Simulation summary

Cu4GaP10 (No. 160), neutral copper self-interstitial, 30-atom supercell, referenced to the pure elements by SevenNet-l3i5 (machine-learned potential) → E_form 0.7 eV
MnCu3Al4 (No. 123), neutral aluminum-site vacancy (14-fold site), 32-atom supercell, referenced to the pure elements by r2SCAN+rVV10 (remark: doubtful: it includes the strain energy of another functional's geometry) → E_form 1.7 eV
Hf2VN3 (No. 164), neutral vanadium-site vacancy, 24-atom supercell, referenced to the pure elements by r²SCAN (remark: doubtful) → E_form -0.1 eV
Rb2ZnAsH (No. 11), neutral rubidium-site vacancy (17-fold site), 30-atom supercell, referenced to the pure elements by DFT-LDA (remark: doubtful: it includes the strain energy of another functional's geometry) → E_form 2.3 eV
Cs2MnF2Cl4 (No. 139), neutral manganese-site vacancy, 36-atom supercell, referenced to the pure elements by r2SCAN+rVV10 (remark: doubtful: it includes the strain energy of another functional's geometry) → E_form 11.9 eV
RbGaBiH (No. 156), neutral bismuth-site vacancy, 36-atom supercell, referenced to the pure elements by MACE-MPA-0 (machine-learned potential) → E_form 1.9 eV
Na2LaSbTe4 (No. 10), neutral antisite lanthanum on the antimony sublattice, 32-atom supercell, referenced to the pure elements by r²SCAN → E_form -4.6 eV
In3Ga2N5 (No. 160), neutral indium-site vacancy (site 1 of 3), 30-atom supercell, referenced to the pure elements by HSE (remark: doubtful: it includes the strain energy of another functional's geometry) → E_form 6.2 eV
CrCo2GaC (P4/mmm), neutral C vacancy, 30-atom cell, from the pure elements by HSE (remark: doubtful: it includes the strain energy of another functional's geometry) → E_form -1.1 eV
Y5Si3 (I4/mcm), neutral N interstitial, 32-atom cell, Y-rich by PET-OMat-S (machine-learned potential) → E_form -2.8 eV
Mo2Zn9Al3 (No. 164), neutral zinc-site vacancy (next to 2 Mo and 8 Zn), 42-atom supercell, referenced to the pure elements by HSE (remark: doubtful: it includes the strain energy of another functional's geometry) → E_form 0.9 eV
K2TiWN4 (No. 82), neutral titanium-site vacancy, 40-atom supercell, referenced to the pure elements by PET-OMat-S (machine-learned potential) → E_form 10.9 eV
Sc3RhPd2Ga3 (No. 189), neutral hydrogen at an interstitial site, 27-atom supercell, referenced to the pure elements by SG4 (remark: doubtful: it includes the strain energy of another functional's geometry) → E_form -0.1 eV
BaCu2S2 (No. 62), neutral sulfur-site vacancy (site 2 of 2), 40-atom supercell, referenced to the pure elements by BEEF-vdW (remark: doubtful: it includes the strain energy of another functional's geometry) → E_form 2.8 eV
Sc5O2 (No. 2), neutral oxygen-site vacancy, Sc-rich limit, 28-atom supercell by DFT-LDA (remark: doubtful: it includes the strain energy of another functional's geometry) → E_form -0.1 eV
LaScNi4 (No. 216), neutral antisite scandium on the lanthanum sublattice, 24-atom supercell, referenced to the pure elements by GGA-PBEsol → E_form -0.8 eV
Ti5NbAl6 (Immm), neutral O interstitial, 36-atom cell, from the pure elements by GGA-PBEsol → E_form -3.7 eV
RuNi3Si4 (No. 146), neutral silicon-site vacancy (next to 6 Ni, 1 Ru and 6 Si), 32-atom supercell, referenced to the pure elements by GGA-PBEsol → E_form 0.6 eV
TlCoCl3 (No. 194), neutral oxygen at an interstitial site, 30-atom supercell, referenced to the pure elements by r2SCAN+rVV10 (remark: doubtful: it includes the strain energy of another functional's geometry) → E_form 0.4 eV
Ba4SrSn3O12 (No. 229), neutral oxygen-site vacancy (next to 2 Sn), 40-atom supercell, referenced to the pure elements by GGA-PBEsol → E_form -0.8 eV
Ga5AlN5As (No. 143), neutral gallium-site vacancy (site 3 of 3), 36-atom supercell, referenced to the pure elements by HSE (remark: doubtful: it includes the strain energy of another functional's geometry) → E_form 7.4 eV
MgSc2MoO6 (No. 146), neutral antisite magnesium on the scandium sublattice (site 1 of 2), 40-atom supercell, referenced to the pure elements by GGA-PBEsol → E_form 2.0 eV
Ca2SnS4 (No. 40), neutral antisite tin on the calcium sublattice (5-fold site), 28-atom supercell, referenced to the pure elements by r²SCAN → E_form 4.1 eV
Ir2CuZn5 (I4/mmm), neutral Cu-on-Zn antisite (next to 4 Ir and 8 Zn), 32-atom cell, from the pure elements by HSE (remark: doubtful: it includes the strain energy of another functional's geometry) → E_form -0.1 eV
HfZrN2 (No. 187), neutral nitrogen-site vacancy, 48-atom supercell, referenced to the pure elements by PET-OMat-S (machine-learned potential) → E_form 3.4 eV
BaRhAl6 (P4/mmm), neutral Al-on-Rh antisite, 32-atom cell, from the pure elements by SCAN+rVV10 (remark: doubtful: it includes the strain energy of another functional's geometry) → E_form 2.4 eV
Ca3Sc2HfAs6 (No. 12), neutral antisite hafnium on the arsenic sublattice (site 2 of 2), 36-atom supercell, referenced to the pure elements by GGA-PBEsol → E_form 2.7 eV
Hf2TiNbSi8 (No. 21), neutral antisite niobium on the hafnium sublattice, 36-atom supercell, referenced to the pure elements by optPBE-vdW (remark: doubtful: it includes the strain energy of another functional's geometry) → E_form -0.2 eV
Nb2CuC MAX phase, neutral copper-site vacancy, 32-atom supercell, referenced to the pure elements by PET-MAD-S 1.6 (machine-learned potential) → E_form 1.3 eV
Ta2Nb5 (No. 12), neutral antisite niobium on the tantalum sublattice, Nb-rich limit, 28-atom supercell by r²SCAN → E_form 0.0 eV
FeNiZn2 (No. 99), neutral antisite nickel on the zinc sublattice (next to 4 Fe and 8 Zn), 32-atom supercell, referenced to the pure elements by BEEF-vdW (remark: doubtful: it includes the strain energy of another functional's geometry) → E_form -0.6 eV
Ti5VC3 (No. 65), neutral vanadium-site vacancy, 36-atom supercell, referenced to the pure elements by vdW-DF2 (remark: doubtful: it includes the strain energy of another functional's geometry) → E_form 3.6 eV